- PbSnS2 (space group Pmmn), (010) surface, 8.8 Å film: hybrid DFT (HSE06) theoretical band gap 0.91 eV; vs expt.: bulk PbSnS2 (Pnma): optical gap 1.05 eV